DFT results

With GFN1-xTB (tight binding), we obtain for NbSi4C5 (I-4m2) (+0.5% uniaxial strain along [001]) a density of electronic states g(E) within roughly 0.2 eV on either side of the Fermi level of 0.449 states/eV per atom, an elastic strain energy of 0.126 meV per atom and a σ_uniaxial (tensile > 0) of 0.988 GPa. With PBE, we obtain for Sn3Hf3N8 (#174) an elastic tensor component C33 of 241.0 GPa and an elastic tensor component C44 of 31.26 GPa. Calculations on InAl4N5 (#166) with PET-OMat-S (machine-learned potential) yield a lowest q = 0 optical phonon frequency ν_opt (minus sign if imaginary) of 114.0 cm^-1. With PBEsol, we obtain for NiPdCoMn (#25) (-1% biaxial strain in the (010) plane) a cell volume per atom of 12.1 A^3/atom. With AM05, we obtain for antiperovskite Mn3ZnC (Pm-3m) (no spin) a cell volume per atom of 10.4 A^3/atom. With rev-vdW-DF2, we obtain for B2NAs (#187) (on the lattice of B2NP) (remark: without LO-TO splitting) a highest optical phonon frequency at Γ of 1373 cm^-1. Calculations on a freestanding sheet of germanium selenide (+1% biaxial strain in its plane) with PBE yield a mean NN distance of 2.573 Å, a thickness t measured between outermost atomic centres of 1.436 Å, a shortest bond length from Ge to its first coordination sphere of 2.573 Å and a longest Ge–neighbour distance in the first coordination sphere of 2.573 Å. Calculations on ZnCdTe2 (#156) (-0.75% biaxial strain in the (0001) plane) with PBEsol+D3 yield a cell volume per atom of 29.7 A^3/atom.